Simulation summary

HSE06 hybrid DFT gives the (100) RuZn<sub>3</sub> surface (space group I4/mmm) (d<sub>slab</sub> = 3.7 Å) a DOS near E<sub>F</sub> (about ±0.2 eV) of 0.476 states/eV per atom.